Calculated properties

We ran PET-OMat-S (machine-learned potential) on Fe2Pd2Sc3Zr [I4mm] and found that its K0 is 114 GPa.